Compound  Space group  Method  Result
Sb2OS2 (antimony oxysulfide)  Pmmn, #59  HSE  theoretical Eg^dir 1.41 eV
CsAu5S4  P2/m, #10  HSEsol  theoretical Eg^dir 2.26 eV; theoretical Eg^SOC 1.97 eV; calculated density 7.77 g/cm^3; ΔE vs. competing phases 38 meV atom⁻¹
CuB2PS6  C2  HSEsol  theoretical Eg^dir 2.77 eV; calculated density 3.17 g/cm^3
RbAlF4 (rubidium tetrafluoroaluminate)  P4/mmm, #123  HSE  theoretical Eg^dir 9.71 eV; calculated density 3.65 g/cm^3; ΔE vs. competing phases -11 meV atom⁻¹